Simulation summary

Formula	System	Method	Nearest-neighbour P–O distance, charge state +7 [Å]	off-centre displacement of the P atom at charge +7 [Å]	off-centre displacement of the P atom at charge +3 [Å]
hexagonal GeO$_{2}$	P incorporated on the O sublattice (PO)	r2SCAN	1.52	2.69	1.96